## GaGeTe (P-3m1, #164)
r2SCAN+rVV10 results
net magnetization: 0.0 μB per atom

## Sr3AsCl3 (Pm-3m)
HSE06 hybrid DFT results
volume per atom: 32 Å³/atom

## Pb<sub>3</sub>TeSe<sub>2</sub> (P-3m1, #164)
r2SCAN meta-GGA results
clamped-ion dielectric permittivity ε(∞): 19.46

## ordered K<sub>1.5</sub>Na<sub>1.5</sub>HTe (R-3m, #166)
r2SCAN meta-GGA results
electron effective mass: 0.48 m_e

## LaB<sub>2</sub>C<sub>2</sub> (I4/mcm, #140)
r2SCAN, quasi-harmonic to first order results
α<sub>V</sub>/3 at 300 K (r2SCAN): 4.9 10⁻⁶/K
average linear thermal expansion coefficient from 300 to 1000 K calculated with r2SCAN: 6.3 10⁻⁶/K
average Grüneisen parameter at 300 K (r2SCAN): 1.09
α<sub>a</sub> (300 K, r2SCAN): 1.4 10⁻⁶/K
r2SCAN b-axis CTE at 300 K: 1.4 10⁻⁶/K
axial thermal expansivity (1/c)(dc/dT) at 300 K from the r2SCAN meta-GGA: 11.9 10⁻⁶/K

## KBaCoF<sub>6</sub> (F-43m, #216)
Boltzmann equation in r2SCAN+U results
κ<sub>lat</sub> anisotropy ratio (max/min) at 300 K from BTE calculations using r2SCAN with a Hubbard U correction: 1.00

## Rb<sub>2</sub>Bi<sub>2</sub>O<sub>5</sub> (Pbam, #55)
r2SCAN meta-GGA results
volume per atom: 19 Å³/atom

## LiHg2In (P4/mmm)
r2SCAN+rVV10 results
flat-surface absorptance averaged over the solar spectrum: 15 %
LSPR quality factor −ε′/ε″ (λ = 532 nm): 2.05
reflectance at 532 nm: 84 %
luminous transmittance in daylight (10 nm film): 18 %
polarised reflectance contrast ΔR at 532 nm: 7 points
plasma frequency anisotropy ω<sub>p</sub>,mid/ω<sub>p</sub>,max along the principal axes: 0.91

## SiHI (P2<sub>1</sub>/m, #11)
HSE06 hybrid DFT results
calculated smallest direct band-gap energy E<sub>g</sub>,dir: 2.21 eV

## TaPt<sub>2</sub> (Cmcm, #63)
r2SCAN+rVV10 results
net magnetization: 0.0 μB per atom

## TaNi<sub>2</sub>Pt (I4/mmm, #139)
r2SCAN meta-GGA results
calculated energy band gap: 0.0 eV

## K<sub>3</sub>PS<sub>3</sub> (R3m, #160)
r2SCAN meta-GGA results
calculated energy band gap: 3.0 eV